Within r2SCAN, Cs₂NiCl₅ (P4/mmm) is found to have a modulus of rigidity (G) of 9 GPa and a Young's modulus E of 22 GPa. Ba₃WN₄ (Pbca) was studied in r2SCAN, where its modulus of rigidity (G) equals 21 GPa and its Young's modulus E equals 56 GPa. Within r2SCAN, NbPSe (Immm) is found to have a modulus of rigidity (G) of 80 GPa and a Young's modulus E of 200 GPa. Within r2SCAN+rVV10, TlGe3SbTe5 (R3m) is found to have a modulus of rigidity (G) of 25 GPa and a Young's modulus E of 61 GPa. nickel titanate (R3c) was studied in r2SCAN+U, where its modulus of rigidity (G) equals 85 GPa and its Young's modulus E equals 223 GPa. Within r2SCAN, skutterudite rhodium triphosphide is found to have a modulus of rigidity (G) of 109 GPa and a Young's modulus E of 267 GPa. Within r2SCAN, Ba2VCl6 (P21/c) is found to have a modulus of rigidity (G) of 12 GPa and a Young's modulus E of 31 GPa. D019 Ti₃In (P6₃/mmc) was studied in PBEsol, where its modulus of rigidity (G) equals 47 GPa and its Young's modulus E equals 124 GPa. Mg₃CdTe₄ (P4̄3m) was studied in r2SCAN+rVV10, where its modulus of rigidity (G) equals 13 GPa and its Young's modulus E equals 36 GPa. TlInTe (P21/c) was studied in r2SCAN+rVV10, where its modulus of rigidity (G) equals 15 GPa and its Young's modulus E equals 37 GPa. Within r2SCAN, Hf₅In (Cmmm) is found to have a modulus of rigidity (G) of 47 GPa and a Young's modulus E of 123 GPa. MnPtF₆ (R3̄) was studied in r2SCAN, where its modulus of rigidity (G) equals 22 GPa and its Young's modulus E equals 52 GPa.